MoTe4Br in P-1, Sb substituting for Te (site 1 of 4), on 1 of 16 sublattice sites; r2SCAN+D3(BJ); a-axis lattice constant: 6.893 angstrom; lattice parameter b: 7.744 angstrom; c: 7.904 angstrom; average bond length at the dopant site (4 nearest neighbors): 2.831 angstrom; relative variation of the volume per atom: -0.914 %
RbCu4S3 in P4/mmm, Se substituting for S (8-fold site), on 1 of 12 sublattice sites; GGA-PBE (remark: doubtful: it includes the strain energy of another functional's geometry); substitutional energy: 0.3 eV
MoReS4 in Cm; rev-vdW-DF2; DOS within ~0.2 eV of EF: 0.441 states/eV per atom
K4NaAgCl6 in Cmmm; GGA-PBE (remark: doubtful); hole effective mass (harmonic mean over directions): 1.892 m₀